First-principles data

Calculations on one H2O molecule in GeSe$_2$ with an amorphous structure (site of lowest insertion energy in one supercell, nearest atom of the unperturbed glass 3.08 Å from its center, tightest contact H–Se 2.54 Å, thermal motion neglected) with r2SCAN+rVV10 (remark: a learned potential made the glass) yield a molecular Bader charge of -0.06 e, an internuclear distance of the longest bond in the molecule of 0.973 Å, a maximum displacement d$_{max}$ of any glass atom of 0.11 Å and a strain energy of the glass network of 0.03 eV. With r2SCAN+rVV10, we obtain for one H2O molecule in La$_2$Si$_2$O$_7$ with an amorphous structure (site of lowest insertion energy in one supercell, nearest atom of the unperturbed glass 2.52 Å from its center, tightest contact H–O 1.66 Å, thermal motion neglected) (remark: a learned potential made the glass; for the intact gas, which may also react with the glass) a molecular Bader charge of -0.03 e, an internuclear distance of the longest bond in the molecule of 0.994 Å, a maximum displacement d$_{max}$ of any glass atom of 0.31 Å and a strain energy of the glass network of 0.30 eV.